PBEsol+D3(BJ) run on cubic arsenic monosulfide (AsS) in Fm-3m (remark: doubtful: it includes the strain energy of another functional's geometry) finished: E − E(C2/c) = 59.98 meV/atom
optPBE-vdW run on monoclinic sodium bismuth titanate (NaBiTi2O6) in C2/m finished: E − E(C2/c) = 25.59 meV/atom
RPA@r2SCAN run on AuNiS2 in P63/mmc finished: E − E(C2/c) = -15.75 meV/atom